compound & case & functional & remark & surface reaction barrier from the adsorbed reactant, E$_{act}$ [eV] & reverse barrier height E$_b$,rev [eV] \\
\hline
clean Si(001)-(2×1) with a subsurface As atom under the reaction site & reaction AsH3(g) → AsH2* + H* (dissociative adsorption) at the two atoms of one dimer (bare Si and bare Si), slab model with a 2.36 nm² lateral cell & RPBE//r2SCAN+rVV10 & r2SCAN+rVV10 missed its lab check on barriers; its electronic state is in doubt & 0.59 & 1.91 \\